r²SCAN+DMFT at 600 K with no U on the anions run on Sc5HfTi2N8 in C2/m, double counting: following, kelvin: 600, wavelength: 555 finished: calculated paramagnetic-state gap in the dynamical mean-field theory calculation of optical properties = 0.0 eV, DMFT-calculated reflectivity R at λ = 555 nm = 10 %, optical absorption coefficient α at λ = 555 nm (DMFT) = 12.3 per μm, conductivity spectral weight from 0 to 0.5 eV in DMFT, normalised to its band-theory value = 100 %, α_sol (flat metal surface, DMFT) = 48 %, light transmittance τv (metal film, thickness 10 nm, DMFT) = 80 %
r²SCAN+DMFT at 600 K with no U on the anions run on Ni₂InO₄ in Fd3̄m, double counting: following, bands: r2scan, kelvin: 600, wavelength: 5000 finished: calculated paramagnetic-state gap in the dynamical mean-field theory calculation of optical properties = 0.0 eV, DMFT-calculated reflectivity R at λ = 5000 nm = 78 %, optical absorption coefficient α at λ = 5000 nm (DMFT) = 17.8 per μm, conductivity spectral weight from 0 to 0.5 eV in DMFT, normalised to its band-theory value = 35 %, solar-weighted absorptance of a smooth, flat surface from dynamical mean-field theory = 76 %, light transmittance τv (metal film, thickness 10 nm, DMFT) = 70 %
r²SCAN+DMFT at 600 K with no U on the anions run on Ni4ScIn6SnO16 in P2/m, double counting: following, bands: r2scan, kelvin: 600, wavelength: 5000 finished: calculated paramagnetic-state gap in the dynamical mean-field theory calculation of optical properties = 0.0 eV, DMFT-calculated reflectivity R at λ = 5000 nm = 92 %, optical absorption coefficient α at λ = 5000 nm (DMFT) = 22.4 per μm, conductivity spectral weight from 0 to 0.5 eV in DMFT, normalised to its band-theory value = 64 %, α_sol (flat metal surface, DMFT) = 80 %, light transmittance τv (metal film, thickness 10 nm, DMFT) = 92 %
r²SCAN+DMFT at 600 K with a fixed double counting run on ErCo₂B₂ in I4/mmm, double counting: fixed, bands: r2scan, kelvin: 600, wavelength: 5000 (remark: 4f levels left out) finished: calculated paramagnetic-state gap in the dynamical mean-field theory calculation of optical properties = 0.0 eV, DMFT-calculated reflectivity R at λ = 5000 nm = 94 %, optical absorption coefficient α at λ = 5000 nm (DMFT) = 40.2 per μm, conductivity spectral weight from 0 to 0.5 eV in DMFT, normalised to its band-theory value = 93 %, solar-weighted absorptance of a smooth, flat surface from dynamical mean-field theory = 45 %, light transmittance τv (metal film, thickness 10 nm, DMFT) = 31 %
r²SCAN+DMFT at 600 K with a fixed double counting run on Mn₂FeB₄ in Immm, double counting: fixed, bands: r2scan, kelvin: 600, wavelength: 5000 finished: calculated paramagnetic-state gap in the dynamical mean-field theory calculation of optical properties = 0.0 eV, DMFT-calculated reflectivity R at λ = 5000 nm = 84 %, optical absorption coefficient α at λ = 5000 nm (DMFT) = 29.3 per μm, conductivity spectral weight from 0 to 0.5 eV in DMFT, normalised to its band-theory value = 79 %, solar-weighted absorptance of a smooth, flat surface from dynamical mean-field theory = 45 %, light transmittance τv (metal film, thickness 10 nm, DMFT) = 30 %